DFT results

crystal, symmetry, case, functional, remark, result
"free-standing α-Al₂O₃ in the corundum structure (R-3c, (0001) slab, thickness = 7 cation layers)", -, "indexed on a 4.8 × 4.8 × 13.0 Å cell, 2×2 cell, bare, doped with 1 Sc for Al per 78 Å² cell, dopants in the outermost cation layer", LDA on r2SCAN+rVV10 geometries, the same calculation in r2SCAN+rVV10 missed its lab check, segregation energy from the film's middle (negative if favorable) -0.565 eV per Sc
Pca21 ZrO₂ with Se replacing 6.25% of the anions, -, "stress-free, Zr32O60Se4 cell, lowest unconstrained path found for polarization reversal in 32 formula units", HSE06 on r2SCAN+rVV10 geometries, not checked against measurements, switching barrier 30.4 meV per formula unit
a-In-Zn-O (cation ratio In:Zn = 5:1), -, "In atom (bonded to 5 O; 2.21 Å from the defect) at an O vacancy holding two H (charge 0; as two H on metals; the missing O was bonded to 3 In; nearest metals In at 1.8 Å, In at 2.2 Å, In at 2.3 Å, In at 3.1 Å and In at 3.3 Å)", LAK on r2SCAN geometries, "such values missed their lab check, which had only other elements; a learned potential made the glass; includes a lasting rearrangement of the glass", quadrupole coupling C_Q of ¹¹⁵In 279 MHz
3C-carborundum, F-43m, "Au_Si defect, net spin 1 μB at charge +2 and 2 μB at charge +1", DD-r2SCAN, such values missed their lab check, vertical emission energy if radiative (electron capture at charge +2) 2.19 eV; vertical photoionization energy (hole release from charge +2) 0.41 eV
monoclinic hafnium(IV) oxide, -, "Vac_O-In_Hf associate, in its lowest form at each charge", DFT-r2SCAN, not checked against measurements, "lowest principal value of the elastic dipole (positive if it expands the crystal) (charge -1, Fermi level at the valence band top) 0.0 eV; middle principal value of the elastic dipole (positive if it expands the crystal) (charge -1, Fermi level at the valence band top) 1.4 eV; highest principal value of the elastic dipole (positive if it expands the crystal) (charge -1, Fermi level at the valence band top) 3.1 eV"
zinc-blende gallium monoarsenide, F-43m, "Vac_As-S_As associate, net spin 0 μB at charge 0 and 1 μB at charge -1", DFT-r2SCAN, the same atoms are lower as another defect; it has rearranged away from the named sites; from an extrapolated curve; such values missed their lab check, "relaxation energy (charge 0, from the geometry of charge -1) 0.28 eV"
elementary step SiHCl₃* → SiHCl₂* + Cl* on C54-phase TiSi₂(111) (Si termination) with Cl pre-adsorbed at 10.3 per nm², -, 1.36 nm² cell, r2SCAN+rVV10//rev-vdW-DF2, "the same calculation in rev-vdW-DF2 missed its lab check on clean surfaces' barriers; the layer has a lower arrangement that the search missed; the surface itself rearranges; counts from the reactant's rearranged layer; the top may be too high, as its layer is in a higher form than the reactant's; may include a further rebuilding of the surface", energy of the transition state relative to the gas-phase reactant 2.14 eV
second transition state in the aqueous oxidation of the Si-C bond of SiF3-CH2SiH3 (a cluster model of SiC or SiCO) by HO2⁻, -, "3 further explicit waters, etchant at 1 mol/L, multistep oxidation; at this point: Si-O forms", ωB97M-V/SMD//B3LYP-D4, -, Si-C Wiberg bond order (bond to the leaving group) 0.73; intrinsic atomic orbital charge on the central Si 1.87 e; intrinsic atomic orbital charge on the leaving C -1.10 e; Si-O Wiberg bond order (forming bond) 0.12